First-principles data

Formula, Symmetry, System, Functional, Result, observed
anatase HfO2, I41/amd, "(110) surface, 7.0 Å film", HSE06@PBE, theoretical band gap 5.09 eV, "bulk HfO2 (monoclinic, P21/c): band gap = 5.7 eV"
Co4NiCu(11-20) surface, "P3m1, No. 156", 7.4 Å slab, MACE-MPA-0 (machine-learned potential), surface energy 2.35 J/m2, -
MgZnSe2, "Pna21, No. 33", -, hybrid DFT (HSE06), formation energy -1.14 eV/atom, -
Y2Pd2Ga(100) surface, "P4/mbm, No. 127", 11.2 Å slab, r2SCAN+D3(BJ)-ATM, work function 3.19 eV, -